Q: What does HSE06 give for BaAg2SiO3Se (Cmm2) (+2% (100) biaxial strain)?
A: The volume is 18.7 Å³ per atom.